formula  symmetry  system  functional  remark  result
Al$_{4}$CuCo$_{3}$  No. 10  uniaxial strain ε = +3.6% along [001]  PET-OMat-S (machine-learned potential)  -  E$_{strained}$ − E$_{unstrained}$ 9.849 meV/atom; σ$_{uniaxial}$ (tensile > 0) 7.040 GPa
Ni$_{2}$Pd  No. 164  +0.75% (0001) biaxial strain  PET-OMat-S (machine-learned potential)  -  E$_{strained}$ − E$_{unstrained}$ 1.534 meV/atom; average in-plane stress (σ$_{xx}$ + σ$_{yy}$)/2 (tensile > 0) 2.575 GPa
ordered Hf$_{0.5}$Ti$_{0.5}$S$_{1.5}$Se$_{0.5}$  No. 6  +1% (100) biaxial strain  rev-vdW-DF2  -  E$_{strained}$ − E$_{unstrained}$ 1.763 meV/atom; average in-plane stress (σ$_{xx}$ + σ$_{yy}$)/2 (tensile > 0) 1.504 GPa
Mo3WTe8  Imm2  -0.75% biaxial strain in the (010) plane  r2SCAN+rVV10  -  E$_{strained}$ − E$_{unstrained}$ 1.531 meV/atom; average in-plane stress (σ$_{xx}$ + σ$_{yy}$)/2 (tensile > 0) -1.194 GPa
AlFe$_{3}$N$_{4}$  No. 160  +2.4% (0001) biaxial strain, out-of-plane dimension fixed  DFT (PBEsol)  doubtful  E$_{strained}$ − E$_{unstrained}$ 19.68 meV/atom
Ti$_{3}$Si$_{5}$C$_{8}$  No. 156  -2% (11-20) biaxial strain  MACE-MPA-0 (machine-learned potential)  -  E$_{strained}$ − E$_{unstrained}$ 8.648 meV/atom; average in-plane stress (σ$_{xx}$ + σ$_{yy}$)/2 (tensile > 0) -6.029 GPa
ordered Cd$_{0.5}$Zn$_{0.5}$Te  No. 160  -3% (0001) biaxial strain  vdW-DF-cx+U  -  E$_{strained}$ − E$_{unstrained}$ 13.95 meV/atom; average in-plane stress (σ$_{xx}$ + σ$_{yy}$)/2 (tensile > 0) -2.473 GPa
CuAuInAlTe4  I-4  +0.8% biaxial strain in the (110) plane  PET-OMAD-S (machine-learned potential)  -  E$_{strained}$ − E$_{unstrained}$ 1.013 meV/atom; average in-plane stress (σ$_{xx}$ + σ$_{yy}$)/2 (tensile > 0) 0.665 GPa
Co2Pd2Ni3  Cm  +1.5% shear strain between [010] and [100]  EAM (force field)  -  E$_{strained}$ − E$_{unstrained}$ 0.735 meV/atom; τ 1.280 GPa
ordered Ga$_{0.6}$Al$_{0.4}$As  No. 119  +2% (001) biaxial strain  GFN1-xTB (tight binding)  -  E$_{strained}$ − E$_{unstrained}$ 4.230 meV/atom; average in-plane stress (σ$_{xx}$ + σ$_{yy}$)/2 (tensile > 0) 1.421 GPa
Ga$_{2}$Ni$_{4}$FeMn  No. 123  uniaxial strain ε = +2% along [001]  SevenNet-0 (machine-learned potential)  -  E$_{strained}$ − E$_{unstrained}$ 0.585 meV/atom; σ$_{uniaxial}$ (tensile > 0) 0.834 GPa
Ge$_{6}$SSe$_{3}$Te$_{2}$  No. 156  +1% (0001) biaxial strain  PET-MAD-S 1.6 (machine-learned potential)  -  E$_{strained}$ − E$_{unstrained}$ 1.075 meV/atom; average in-plane stress (σ$_{xx}$ + σ$_{yy}$)/2 (tensile > 0) 0.706 GPa
ordered In$_{0.4}$Ga$_{0.6}$As  No. 44  +3% (001) biaxial strain, out-of-plane dimension fixed  GFN1-xTB (tight binding)  -  E$_{strained}$ − E$_{unstrained}$ 16.66 meV/atom; average in-plane stress (σ$_{xx}$ + σ$_{yy}$)/2 (tensile > 0) 3.376 GPa
CuTiSc$_{2}$  No. 123  uniaxial strain ε = -1.5% along [001]  PET-MAD-S 1.6 (machine-learned potential)  -  E$_{strained}$ − E$_{unstrained}$ 0.801 meV/atom; σ$_{uniaxial}$ (tensile > 0) -0.867 GPa
ordered RbO$_{2}$I$_{0.25}$Cl$_{0.75}$  No. 44  uniaxial strain ε = -2% along [010]  PET-OMAD-S (machine-learned potential)  -  E$_{strained}$ − E$_{unstrained}$ 0.658 meV/atom; σ$_{uniaxial}$ (tensile > 0) -0.495 GPa
Sc$_{2}$GeO$_{5}$  No. 15  uniaxial strain ε = +1% along [010]  PET-OMat-S (machine-learned potential)  -  E$_{strained}$ − E$_{unstrained}$ 0.697 meV/atom; σ$_{uniaxial}$ (tensile > 0) 1.719 GPa
Ru$_{3}$YSi$_{2}$  No. 191  -1% (10-10) biaxial strain  PET-MAD-S 1.6 (machine-learned potential)  -  E$_{strained}$ − E$_{unstrained}$ 3.361 meV/atom; average in-plane stress (σ$_{xx}$ + σ$_{yy}$)/2 (tensile > 0) -3.436 GPa
AlPt$_{7}$  No. 225  uniaxial strain ε = +1% along [111]  r2SCAN meta-GGA  -  E$_{strained}$ − E$_{unstrained}$ 0.974 meV/atom; σ$_{uniaxial}$ (tensile > 0) 2.125 GPa
chalcopyrite CuBSe2  I-42d  +1% biaxial strain in the (100) plane  PET-OMat-S (machine-learned potential)  -  E$_{strained}$ − E$_{unstrained}$ 1.407 meV/atom; average in-plane stress (σ$_{xx}$ + σ$_{yy}$)/2 (tensile > 0) 1.302 GPa
phi-AgIn2  I4/mcm  -1.5% uniaxial strain along [001]  PET-MAD-S 1.6 (machine-learned potential)  -  E$_{strained}$ − E$_{unstrained}$ 0.922 meV/atom; σ$_{uniaxial}$ (tensile > 0) -0.902 GPa
NaCl-type GaTe  -  uniaxial strain ε = -0.75% along [001]  MACE-MPA-0 (machine-learned potential)  -  E$_{strained}$ − E$_{unstrained}$ 0.350 meV/atom; σ$_{uniaxial}$ (tensile > 0) -0.584 GPa
La5Ag4Cd  P4/mmm  -1% biaxial strain in the (001) plane  DFT (PBEsol)  doubtful  E$_{strained}$ − E$_{unstrained}$ 0.638 meV/atom
SrPtF6  Fm-3m  +4.5% biaxial strain in the (001) plane, other dimensions held  SevenNet-0 (machine-learned potential)  -  E$_{strained}$ − E$_{unstrained}$ 29.09 meV/atom; average in-plane stress (σ$_{xx}$ + σ$_{yy}$)/2 (tensile > 0) 3.687 GPa
Pd2AuAgSn4  P-3m1  +1.5% uniaxial strain along [0001]  DFT (PBEsol)  doubtful  E$_{strained}$ − E$_{unstrained}$ 1.070 meV/atom
Mo$_{3}$Sb  No. 223  +2% (001) biaxial strain  PET-MAD-S 1.6 (machine-learned potential)  -  E$_{strained}$ − E$_{unstrained}$ 17.64 meV/atom; average in-plane stress (σ$_{xx}$ + σ$_{yy}$)/2 (tensile > 0) 8.433 GPa
C$_{4}$H$_{10}$  No. 14  -2.4% (001) biaxial strain  rVV10  -  E$_{strained}$ − E$_{unstrained}$ 1.142 meV/atom; average in-plane stress (σ$_{xx}$ + σ$_{yy}$)/2 (tensile > 0) -0.730 GPa
Ba2Lu2O5  Ima2  +0.75% biaxial strain in the (100) plane  r2SCAN meta-GGA  -  E$_{strained}$ − E$_{unstrained}$ 0.562 meV/atom; average in-plane stress (σ$_{xx}$ + σ$_{yy}$)/2 (tensile > 0) 1.141 GPa
Al$_{5}$FeHf  No. 123  -1.2% (110) biaxial strain  DFT (PBEsol)  -  E$_{strained}$ − E$_{unstrained}$ 3.604 meV/atom; average in-plane stress (σ$_{xx}$ + σ$_{yy}$)/2 (tensile > 0) -2.998 GPa
ordered Mg$_{0.25}$Cd$_{0.5}$Hg$_{0.25}$S  No. 121  +1.6% uniaxial deformation along [100], cell otherwise fixed  MACE-MPA-0 (machine-learned potential)  -  E$_{strained}$ − E$_{unstrained}$ 1.217 meV/atom; σ$_{uniaxial}$ (tensile > 0) 0.948 GPa
ZrCaSeO$_{6}$  No. 149  +0.8% (11-20) biaxial strain  PET-OMAD-S+D3(BJ) (machine-learned potential)  -  E$_{strained}$ − E$_{unstrained}$ 0.766 meV/atom; average in-plane stress (σ$_{xx}$ + σ$_{yy}$)/2 (tensile > 0) 1.201 GPa
Ga$_{4}$CdSb$_{4}$S  No. 160  +2.4% uniaxial deformation along [11-20], cell otherwise fixed  MACE-MPA-0 (machine-learned potential)  -  E$_{strained}$ − E$_{unstrained}$ 4.275 meV/atom; σ$_{uniaxial}$ (tensile > 0) 1.922 GPa
C$_{8}$H$_{7}$BrO$_{2}$  No. 2  -1% (001) biaxial strain  rVV10  -  E$_{strained}$ − E$_{unstrained}$ 0.076 meV/atom; average in-plane stress (σ$_{xx}$ + σ$_{yy}$)/2 (tensile > 0) -0.221 GPa